First-principles data

Q: What does rev-vdW-DF2 give for a 4-layer stack of MoS2 in AbA BcB CbC BcB stacking (sites lettered from the bottom, anions in capitals) (remark: not checked against measurements)?
A: The difference in mean electrostatic potential at the atomic sites (layer 2 minus layer 1, counted from the bottom) is -53.0 mV, the difference in mean electrostatic potential at the atomic sites (layer 3 minus layer 2, counted from the bottom) is -1.5 mV and the difference in mean electrostatic potential at the atomic sites (layer 4 minus layer 3, counted from the bottom) is -8.7 mV.

Task: estimate the r²SCAN+rVV10 result for a 7-layer stack of WS2 in AbA BcB CaC AbA BcB CaC AbA stacking (sites lettered from the bottom, anions in capitals) (remark: not checked against measurements).
Answer: difference in mean electrostatic potential at the atomic sites (layer 2 minus layer 1, counted from the bottom) -46.2 mV, Δne transferred upwards from layer 1 to layer 2 1.64 ×10¹² cm⁻², difference in mean electrostatic potential at the atomic sites (layer 3 minus layer 2, counted from the bottom) -54.7 mV, Δne transferred upwards from layer 2 to layer 3 1.69 ×10¹² cm⁻², difference in mean electrostatic potential at the atomic sites (layer 4 minus layer 3, counted from the bottom) -55.4 mV and Δne transferred upwards from layer 3 to layer 4 1.70 ×10¹² cm⁻²

Task: estimate the rev-vdW-DF2 with spin-orbit coupling result for a stack of α-In2Se3 (fourfold side down), α-In2Se3 (fourfold side up) and α-In2Se3 (fourfold side down) (bottom to top) in AbBcA CaBbC AbBcA stacking (stacking listed bottom to top, anions in uppercase) (remark: not checked against measurements).
Answer: difference in mean electrostatic potential at the atomic sites (layer 2 minus layer 1, counted from the bottom) 5.1 mV and difference in mean electrostatic potential at the atomic sites (layer 3 minus layer 2, counted from the bottom) -14.9 mV

Task: estimate the r²SCAN+rVV10 result for a 4-layer stack of BN in Ab Bc Ab Ba stacking (stacking listed bottom to top, anions in uppercase) (remark: not checked against measurements).
Answer: difference in mean electrostatic potential at the atomic sites (layer 2 minus layer 1, counted from the bottom) 138.5 mV, Δne transferred upwards from layer 1 to layer 2 -3.29 ×10¹² cm⁻², difference in mean electrostatic potential at the atomic sites (layer 3 minus layer 2, counted from the bottom) -116.5 mV, Δne transferred upwards from layer 2 to layer 3 3.22 ×10¹² cm⁻², difference in mean electrostatic potential at the atomic sites (layer 4 minus layer 3, counted from the bottom) -26.7 mV and Δne transferred upwards from layer 3 to layer 4 0.14 ×10¹² cm⁻²